Computed values

According to r²SCAN, Ir at the Σ13 (510)[001] symmetric tilt grain boundary in bcc Mo (most stable site, one solute atom per 0.76 nm²) has a closest Ir-Mo separation at the solute atom of 2.55 angstrom, a Bader charge of solute Ir of -1.37 e and a Voronoi volume V_V of solute Ir of 15.8 Å3.